| Formula | Symmetry | Case | Functional | Remark | Result |
|---|---|---|---|---|---|
| tetragonal SrTiO3 | I4/mcm | (100) surface, 8.3 Å film | r²SCAN | doubtful: it includes the strain energy of another functional's geometry | surface energy σ 1.21 J/m² |
| Hg₅SSe₄ | R3m | - | PET-MAD-S 1.6 (machine-learned potential) | - | G_Hill 12.52 GPa; E_Hill 34.50 GPa; C11 69.17 GPa; C12 37.79 GPa; C13 34.29 GPa; C33 73.68 GPa |
| Pb₂SSe | R-3m | (11-20) face, 4.3 Å thin film | PBEsol | - | electron affinity χ 3.09 eV |
| WTe₂ | - | two-dimensional (2D) nanosheet | LDA | - | electron affinity χ 3.72 eV |
| RhCo4 | I4/m | (110) surface, 11.9 Å film | r²SCAN | doubtful: it includes the strain energy of another functional's geometry | surface energy σ 2.56 J/m² |
| CuZr2 | I4/mmm | (001) surface, 16.6 Å film | LDA | - | N(E) within ~0.2 eV of EF 1.302 states/eV per atom |
| TaWMo | I4mm | (110) face, 6.7 Å thin film | EAM (force field) | - | surface energy σ 2.23 J/m² |
| CoNi₂Cu₃ | Pmmm | (110) face, 8.2 Å thin film | PBE | - | N(E) within ~0.2 eV of EF 0.931 states/eV per atom; spin polarization near the Fermi level -59.76 %; highest spin moment of any atom 1.888 μ_B |
| SbGaSe₂Te | Pm | - | PBE+D3(BJ) | - | lattice constant a 6.893 Å; b 3.906 Å; c 9.630 Å; mass density 6.275 g/cm^3; mean nearest-neighbor separation 2.740 Å; β angle of the conventional unit cell 103.2 degrees |
| ScVB2 | P21/m | (010) surface, 6.1 Å film | PBEsol | - | work function Φ 3.66 eV |
| wurtzite BN | - | (11-20) face, 11.5 Å thin film | LDA | - | ionization energy 7.01 eV |
| tetragonal SrSi₂ | - | (110) face, 4.7 Å thin film | PBEsol | - | surface energy σ 0.74 J/m² |
| Ga₂AlAs₃ | P3m1 | (11-20) face, 10.2 Å thin film | PBE | - | computed smallest direct gap 1.148 eV |
| Si₃C₂Ge | I-4m2 | (100) face, 8.2 Å thin film | PBE | - | mean nearest-neighbor separation 1.961 Å; geometric slab thickness excluding atomic radii 8.094 Å; shortest interatomic distance 1.815 Å |
| rutile MoO2 | P42/mnm | (100) surface, 11.7 Å film | AM05 | - | magnetic moment per atom 0.55 μB/atom |
| CoAu | P4/mmm | - | PBE | - | magnetic moment per atom 0.88 μB/atom |